{"formula": "wolframite-type iron tungstate", "case": "(010) surface plane, on: cation", "xc": "r2SCAN+U", "E_ads(CO) on a metal or metalloid ion [eV]": -0.48, "E_ads(H₂O) on a metal or metalloid ion [eV]": -0.88, "CO adsorption energy minus H₂O adsorption energy on a metal/metalloid cation [eV]": 0.40}
{"formula": "gamma-lithium iron(III) oxide", "case": "(110) surface plane, on: cation", "xc": "r2SCAN+U", "E_ads(CO) on a metal or metalloid ion [eV]": -0.44}